Simulation summary

compound	symmetry	case	method	remark	result
F impurity at the fcc Cu Σ9 (221)[1-10] symmetric tilt GB	-	1.3 solute atoms/nm²	RPBE	the same calculation in r2SCAN missed its lab check	strongest-binding-site segregation energy, relative to the most stable site in bulk Cu (negative if bound) -0.62 eV
ZnO	-	C_O, q = -1, S = 1/2, approximately C1 symmetry	PBEsol on HSE06 geometries	-	total spin population on the C atoms 0.53 electrons; total spin population on the O atoms 0.22 electrons; total spin population on the Zn atoms 0.25 electrons
Al-substituted BaTiO3 perovskite (2 Al replacing Ti, 1 O vacancy, 8-f.u. cell)	-	lowest in energy of the arrangements tried, relaxed to σij = 0, P4mm space group	HSE06 on r2SCAN+rVV10 geometries	not checked against measurements	calculated band gap 3.5 eV
iron–technetium neutral-atom pair in isolation	-	lowest-lying state found, measured from the free-atom dissociation limit	scalar-relativistic r2SCAN	not checked against measurements	interatomic potential at 0.6 Å 987.9 eV; interatomic potential at 0.7 Å 530.3 eV; interatomic potential at 0.8 Å 293.8 eV
a-SiO2 (F coverage: 4.1 nm⁻²)	-	reaction RuO4 → RuO4* (with its Ru=O added across a bond of the surface's Si, which opens), 1.45 nm² periodic slab model	HSE06-D3(BJ)//r2SCAN+rVV10	r2SCAN+rVV10 missed its lab check on barriers; a higher saddle may lie on the way; an unconfirmed saddle; one patch of a glass that a learned potential made; the slab has a lower form	activation barrier from the adsorbed state 1.22 eV; transition-state energy relative to the separated reactants 0.61 eV
the reaction cyclo[C(CHC)CCHCHCH]* → cyclo[CCCHCHCH]* + CHC* on Al-terminated RuAl(100)	-	-	rev-vdW-DF2	this method missed its lab check	energy barrier for the surface reaction from the adsorbed initial state 1.32 eV
gas-phase reaction GeH3Br → GeH2 + HBr	-	-	CCSD(T)//ωB97M-V	not checked against measurements; the saddle lies below the separated products	ΔH‡ (298 K), one step 212.7 kJ/mol
InGaZnO4	P2/m	N on O's site next to Si on Ga's site, Ga and Zn ordered in rows, charge +1, spin 1/2, on the O site with 2 Ga and 2 Zn at a mean 2.03 Å, about C1 symmetry, nucleus: Ga with 4 O at 1.86 to 2.15 Å and 1 N at 1.99 Å, 1.99 Å from the atom with the most spin	DD-PBE0 on HSE06 geometries	-	⁶⁹Ga quadrupolar coupling constant CQ 12.6 MHz; atomic spin population (Voronoi partitioning) -0.008 electrons
the gas-phase reaction Rh(acac)3 → Rh(acac)2(CH3) + CH3C(O)CHCO	-	acac: acetylacetonate	ωB97M(2)//PBE0-D3(BJ)	the same calculation in ωB97M-V missed its lab check on main-group barriers; a bond opens before this saddle, over an unknown barrier	enthalpy of activation at 298 K for a single step 238.1 kJ/mol
amorphous oxide with a metal composition of In:Ga:Zn = 10:1:1	-	O atom (bonded to 2 In and 1 Zn; to 3 In and 1 Zn without the defect; 2.30 Å from the defect) at an O vacancy (charge +2; the missing O was bonded to 3 In and 1 Zn; nearest metals In at 2.5 Å, In at 2.5 Å, In at 2.6 Å, Zn at 2.7 Å and In at 3.3 Å)	r2SCAN meta-GGA	such values missed their lab check; a learned potential made the glass	C_Q(¹⁷O) 4.68 MHz; EFG asymmetry parameter η 0.39
gaseous ZrMe	-	name: methylzirconium	CCSD(T)//ωB97X-D3(BJ)	not checked against measurements; spin-contaminated	anion vertical detachment energy 0.77 eV
alpha-MoSi2	-	-	r2SCAN (VASP)	not checked against measurements	ballistic conductance per unit area across the (001) plane 0.119 ×10¹⁵ S/m²; ballistic conductance per unit area across the (100) plane 0.108 ×10¹⁵ S/m²; ballistic conductance per unit area across the (110) plane 0.112 ×10¹⁵ S/m²; ballistic conductance per unit area across the (101) plane 0.125 ×10¹⁵ S/m²; ballistic conductance per unit area across the (111) plane 0.120 ×10¹⁵ S/m²; average Sharvin conductance per unit area over all plane orientations 0.126 ×10¹⁵ S/m²
HfZrO4	Pc, no. 7	Ge_Hf, polar orthorhombic phase, Hf and Zr in alternate (001) planes, charge -1, spin 1/2, about C1 symmetry, nucleus: Zr with 7 O at 2.06 to 2.29 Å, 3.45 Å from the atom with the most spin	r2SCAN on HSE06 geometries	this charge is never the stable one	atomic spin population (Voronoi partitioning) 0.003 electrons
non-crystalline Al2O3 with 7.2 surface OH groups per square nanometer	-	reaction [C4H9O3P]H* + Ru(EtCp)2 → [C4H9O3P]Ru(EtCp)* + EtCpH (Ru(EtCp)2 = bis(ethylcyclopentadienyl)ruthenium) at a full inhibitor layer of butylphosphonic acid (bound by BuPO3H2 + OH* → PC4H10O3* + H2O; 5.4 per nm²), 1.11 nm² supercell, gas pressure 10 Pa	transition-state theory on r2SCAN+rVV10	not checked against measurements; an unconfirmed saddle; one patch of a glass that a learned potential made; the reference layer relaxed to a lower form; the slab has a lower form; with estimated vibrations	Arrhenius activation energy for reaction from the adsorbed state (250 °C) 3.59 eV; log10 A (s⁻¹), reaction from the adsorbed state, 250 °C 11.9; lg(k/s⁻¹) for the reaction starting from the adsorbed state, 250 °C -22.7; log10 of the rate constant of the reverse reaction in s⁻¹ at 250 °C 7.5; lg of the reactive collision probability at the surface at 250 °C -35.0
bare Si(100), with buckled dimers (p(2×2))	-	surface Si atom (bonded to 3 Si, and to N of the adsorbate; 0.2 Å below the adsorbate-free surface's top heavy atom) beside intact adsorbed SiH3(NEt2), coverage 0.85 per nm²	PBEsol ΔSCF on r2SCAN+rVV10 geometries	its lab check passed, but had no case like this; at best metastable, as a reacted form is lower	Si 2p3/2 BE (vs. E_vac of the adsorbate-free surface, one-point calibration to experiment) 105.05 eV; silicon 2p3/2 core-electron binding energy shift (ΔCEBE) from the same level in the substrate 0.71 eV
gas-phase reaction Al(CH3CH(CH2)CH3)2(acac) → Al(CH3CH(CH2)CH3)2 + acac	-	acac: acetylacetonate	r2SCAN-D4//PBE0-D3(BJ)	not checked against measurements	ΔHr(T = 298 K) 563.6 kJ/mol